Calculations on Au3Co4CuNi2Pt6 (space group P1) with EAM (force field) yield a bulk modulus of 203 GPa.
With DFT (PBEsol), we obtain for Al5Sb3Se3 (space group Pmm2) a bulk modulus of 35 GPa.
With rVV10, we obtain for the hafnium platinum sulfide HfPt3S8 (space group C2/m) a bulk modulus of 43 GPa.
With PET-OMat-S (machine-learned potential), we obtain for intermetallic AuAg4 (space group I4/mmm) a bulk modulus of 95 GPa.
With MACE-MPA-0 (machine-learned potential), we obtain for Zr5NbB3C2 (space group C2/m) a bulk modulus of 181 GPa.
Calculations on ordered Hg0.25Zn0.75S0.25Te0.75 (space group Amm2) with Stillinger-Weber (force field) yield a bulk modulus of 58 GPa.
Calculations on intermetallic Mn5Al (space group Cmmm) with DFT (PBEsol) yield a bulk modulus of 212 GPa.
With DFT (PBEsol), we obtain for CdMg2S2Se (space group Cmc2_1) a bulk modulus of 55 GPa.
Calculations on the tungsten chromium boride W3CrB4 (space group Imm2) with SevenNet-0 (machine-learned potential) yield a bulk modulus of 248 GPa.
With PET-OMat-S (machine-learned potential), we obtain for intermetallic CrRuIrGa (space group F-43m) (remark: not the ground state) a bulk modulus of 234 GPa.
Calculations on the potassium sodium gallium hydride K2NaGaH6 (space group Fm-3m) with SG4 yield a bulk modulus of 28 GPa.
Calculations on HfPtS3Se (space group Pm) with rVV10 yield a bulk modulus of 41 GPa.
Calculations on ordered NaAl0.5Ga0.5PH (space group Cm) with PET-MAD-S 1.6+D3(BJ) (machine-learned potential) yield a bulk modulus of 43 GPa.
With PET-OMat-S+D3(BJ) (machine-learned potential), we obtain for S2Se3TeW3 (space group Cm) a bulk modulus of 55 GPa.
Calculations on intermetallic Ni8Au3 (space group C2/m) with PET-OMat-S (machine-learned potential) yield a bulk modulus of 179 GPa.
With DFT (PBEsol), we obtain for the titanium niobium antimonide Ti2NbSb (space group P4/mmm) a bulk modulus of 140 GPa.
Calculations on ordered Sn0.25Ge0.5Si0.25Se2 (space group P2) with PET-OMat-S (machine-learned potential) yield a bulk modulus of 14 GPa.
With DFT (PBEsol), we obtain for intermetallic Pt7Au2 (space group P-31m) a bulk modulus of 261 GPa.
With DFT (PBEsol), we obtain for the nickel gallium silicide Ni2GaSi (space group P4/mmm) a bulk modulus of 177 GPa.
With MACE-MPA-0 (machine-learned potential), we obtain for the iridium ruthenium oxide IrRuO4 (space group P2_1/c) a bulk modulus of 270 GPa.
With MACE-MPA-0 (machine-learned potential), we obtain for the silver cobalt manganese telluride AgCo4MnTe8 (space group F-43m) a bulk modulus of 56 GPa.
With DFT (PBEsol), we obtain for BiInPd2Sb (space group C2/m) a bulk modulus of 94 GPa.
Calculations on intermetallic Nb2FeNiSn2 (space group I-42d) with DFT (r2SCAN) yield a bulk modulus of 164 GPa.
With DFT (r2SCAN), we obtain for TaAu4 (space group I4/m) a bulk modulus of 183 GPa.
Calculations on intermetallic La2YMn4Sn4 (space group Immm) with PET-OMat-S (machine-learned potential) (remark: not the ground state) yield a bulk modulus of 57 GPa.
With DFT (PBEsol), we obtain for the yttrium scandium aluminum nitride Y3Sc2AlN6 (space group Cm) a bulk modulus of 178 GPa.
With SevenNet-0 (machine-learned potential), we obtain for intermetallic Ru3Ir2NiAl2 (space group P4/mmm) a bulk modulus of 228 GPa.
Calculations on intermetallic CrIr3 (space group Pm-3m) with MACE-MPA-0 (machine-learned potential) yield a bulk modulus of 343 GPa.
Calculations on ordered K0.75Na0.25H (space group Pm-3m) with r2SCAN+D3(BJ) yield a bulk modulus of 17 GPa.
Calculations on intermetallic CrRh5 (space group Cm) with PET-OMat-S (machine-learned potential) yield a bulk modulus of 251 GPa.
Calculations on ScIn2Al2N5 (space group Cm) with DFT (r2SCAN) yield a bulk modulus of 165 GPa.
Calculations on intermetallic CaPt2In (space group P6_3/mmc) with DFT (PBEsol) yield a bulk modulus of 108 GPa.